Task: estimate the mBEEF result for Al4MgSr (space group No. 191) (uniaxial strain ∥ [11-20]: -2%).
Answer: mean atomic volume 22.2 A^3/atom